{"compound": "Re", "space_group": "P63/mmc", "system": "La solute", "method": "optB86b-vdW on r²SCAN geometries", "remark": "the same calculation in r2SCAN missed its lab check on differences between solutes; may not be converged with the cell's size; this route is in doubt", "equilibrium vacancy-mechanism diffusion activation energy Q, measured from its lowest-energy site [eV]": 4.01}